Calculated properties

A free-standing 2D crystal of Sb$_{2}$Te$_{3}$ (antimony tritelluride) was studied in PBE+D3, where its ionization potential equals 5.04 eV.

A free-standing 2D crystal of HfSnS$_{2}$Se$_{2}$ in Pm, No. 6 (1 layer) was studied in HSE06 hybrid DFT, where its calculated energy gap equals 0.00 eV.

MgFe2O4 in Fd-3m was studied in DFT (PBEsol) (remark: not the ground state), where its spin polarisation near the Fermi level equals 3.19 % and its maximum local spin moment equals 3.696 μB. As measured, MgFe2O4 (Fd-3m) has an ordered moment of 3.89 μB (spinel, for Fe, Fe3+ on tetrahedral A site, 14 mol% Mg on A sites, neutron diffraction).

The (010) surface of Sc2Nb2AuAg in Cm (6.1 Å film) was studied in PET-OMat-S (machine-learned potential), where its γ$_{surf}$ equals 1.37 J/m^2.

The (11$\bar{2}$0) surface plane of CdGePAs in R3m, No. 160 (6.1 Å film) was studied in DFT (PBE), where its electronic density of states near the Fermi level (within about 0.2 eV) equals 0.513 states/eV per atom.

Within DFT (PBE), TaNb$_{3}$As$_{4}$P$_{4}$ in Cm, No. 8 is found to have an electronic density of states near the Fermi level (within about 0.4 eV) of 0.151 states/eV per atom and an excess enthalpy over a mechanical mixture of Cm NbAsP and Cm TaAsP of -4.479 meV per atom.

A neutral Mg interstitial in MgZnSe2 in P3m1 (36-atom cell, from the pure elements) was studied in DFT (PBE), where its defect formation enthalpy ΔH$_{f}$ equals 2.33 eV.

Br substituting for O (Br$_{\mathrm{O}}$) (site 3 of 8) in Mg$_{3}$In$_{2}$SiO$_{8}$ in P1, No. 1 (1 in 16) was studied in r2SCAN meta-GGA, where its calculated largest spacing between adjacent energy levels near the Fermi level equals 1.957 eV and its calculated energy gap between occupied and unoccupied states equals 0.000 eV.

Within DFT (PBE), the (110) surface of WMoN in I41md (7.5 Å film) is found to have a work function φ of 4.23 eV.

Bi substituting for Se (Bi$_{\mathrm{Se}}$) in Ga$_{2}$TeSe in R3m, No. 160 (under -1.2% of biaxial strain in the (0001) plane (on the ordered crystal's own axes), 1 in 7) was studied in rev-vdW-DF2, where its substitution energy E$_{sub}$ equals 1.60 eV.

Sn substituting for Al (Sn$_{\mathrm{Al}}$) in gamma-lithium metaaluminate (1 in 8) was studied in WC (remark: doubtful: it includes the strain energy of another functional's geometry), where its substitution energy E$_{sub}$ equals 5.95 eV.

Within r2SCAN meta-GGA, the (010) surface plane of MoGeSi in Fdd2, No. 43 (6.6 Å film) is found to have a work function φ of 4.26 eV.

The (100) surface of YPt2Si2 in P4/nmm (6.3 Å film) was studied in DFT (PBEsol) (remark: doubtful: it includes the strain energy of another functional's geometry), where its γ$_{surf}$ equals 1.62 J/m^2.

Within DFT (PBEsol), the (110) surface plane of IrCuAl$_{2}$ in P4/mmm, No. 123 (4.2 Å film) is found to have a mean nearest-neighbor separation of 2.547 Å, a film thickness measured between the outermost atomic centers of 2.151 Å and a minimum nearest-neighbour distance of 2.540 Å.

Within DFT (PBE), Li substituting for Cu (Li$_{\mathrm{Cu}}$) (site 1 of 2) in BaSr$_{3}$Cu$_{2}$O$_{6}$ in C2, No. 5 (25% Li) is found to have an electronic density of states near the Fermi level (within about 0.4 eV) of 0.129 states/eV per atom.

The (010) surface plane of Ta$_{3}$CN$_{2}$ in Cm, No. 8 (7.4 Å film) was studied in DFT (PBEsol), where its work function φ equals 4.46 eV.

The (11-20) surface of InAlAsSb in R3m (8.7 Å film) was studied in DFT (PBE), where its EA equals 3.98 eV.

Within rev-vdW-DF2, a neutral Mo-on-S antisite (Mo$_{\mathrm{S}}$) (site 3 of 4) in WMo$_{3}$S$_{8}$ in Pmm2, No. 25 (24-atom cell) is found to have a net spin magnetisation per cell of 2.001 μB and a maximum local spin moment of 1.601 μB.

Within SevenNet-l3i5 (machine-learned potential), Sb substituting for Si in Ge3Si3N8 in P-6 (1 in 6) is found to have a substitution energy E$_{sub}$ of 4.97 eV.

The (11$\bar{2}$0) surface plane of delafossite LaCuO$_{2}$ in R$\bar{3}$m, No. 166 (5.7 Å film) was studied in DFT (PBEsol), where its EA equals 1.56 eV.

The (101) surface of CoSn2 in I4/mcm (6.1 Å film) was studied in DFT-LDA, where its electronic density of states near the Fermi level (within about 0.2 eV) equals 0.725 states/eV per atom.

Within r2SCAN meta-GGA, Cl substituting for S (next to 3 Cd and 1 Mn) in Cd2MnS3 in P3m1 (1 in 12) (remark: not the ground state; doubtful: the moment doesn't fit the electron count, so bands are partly filled on this k-mesh) is found to have a net spin magnetisation per cell of 19.8 μB and a maximum local spin moment of 4.285 μB.

I substituting for Se (I$_{\mathrm{Se}}$) in B1 lanthanum monoselenide (1 in 16) was studied in DFT (PBE), where its a equals 6.127 Å, its ⟨d$_{NN}$⟩ (dopant site, 6-fold coordination) equals 3.193 Å and its volume change per atom equals 1.140 %.

Ga4YInAl4N10 in Pm was studied in r2SCAN meta-GGA, where its m$_{e}$* equals 0.34 m0.